DFT results

When Tl2SnO3 (thallium tin oxide) [Pnma, No. 62] is calculated with r2SCANh, the total magnetic moment per atom is 0.00 μB/atom.

We ran phonons alone in r2SCAN, at 300 K on CrB-type VB and found that its electron MFP at 300 K (r²SCAN, incl. SOC correction if any) is 14.7 nm and its resistivity due to phonon scattering at 300 K, calculated with the r2SCAN functional and any correction for spin-orbit interaction is 10.10 μΩ-cm.